Simulation summary

rhombohedral Pb$_{3}$HgS$_{2}$Se$_{2}$ (No. 160)
functional: DFT (r2SCAN)
density: 6.331 g/cm³
nearest-neighbor distance averaged over all atoms: 2.748 Å
lattice parameter a: 4.210 Å
length of lattice vector c: 53.54 Å
average distance from the Pb site to its 4 nearest neighbors: 2.960 Å

trigonal RbLiPbF$_{6}$ (No. 149)
functional: hybrid DFT (HSE06)
density: 4.245 g/cm³
nearest-neighbor distance averaged over all atoms: 2.156 Å
lattice parameter a: 5.515 Å
length of lattice vector c: 6.142 Å
average distance from the Pb site to its 6 nearest neighbors: 2.070 Å

orthorhombic IrFeZn$_{6}$ (No. 25)
functional: DFT (r2SCAN)
remark: not the ground state
density: 9.864 g/cm³
nearest-neighbor distance averaged over all atoms: 2.584 Å
lattice parameter a: 4.264 Å
lattice parameter b: 5.225 Å
length of lattice vector c: 4.839 Å
average distance from the Fe site to its 12 nearest neighbors: 2.669 Å

monoclinic Na$_{2}$Al$_{2}$SeS$_{3}$ (No. 5)
functional: DFT-PBEsol
density: 2.478 g/cm³
nearest-neighbor distance averaged over all atoms: 2.399 Å
lattice parameter a: 10.94 Å
lattice parameter b: 6.348 Å
length of lattice vector c: 6.433 Å
angle between the a and c axes of the conventional cell: 124.4 degrees

AgLi8 (I4/mmm)
functional: DFT (r2SCAN)
density: 1.653 g/cm³

TaRu3 (Pmm2)
functional: DFT (r2SCAN)
density: 13.75 g/cm³
nearest-neighbor distance averaged over all atoms: 2.686 Å
lattice parameter a: 2.855 Å
lattice parameter b: 4.371 Å
length of lattice vector c: 4.684 Å
average distance from the Ta site to its 12 nearest neighbors: 2.750 Å

hexagonal TaRh$_{3}$ (No. 194)
functional: DFT (r2SCAN)
density: 14.09 g/cm³
nearest-neighbor distance averaged over all atoms: 2.710 Å
lattice parameter a: 5.497 Å
length of lattice vector c: 4.410 Å
average distance from the Rh site to its 12 nearest neighbors: 2.730 Å

orthorhombic carbon dioxide (CO$_{2}$) (No. 64)
functional: r2SCAN+rVV10
density: 1.808 g/cm³
nearest-neighbor distance averaged over all atoms: 1.161 Å
minimum pair distance r$_{min}$ around C sites: 1.161 Å
experiment: CO2 (cubic, Pa-3): density = 1.56 g/cm³ (194 K)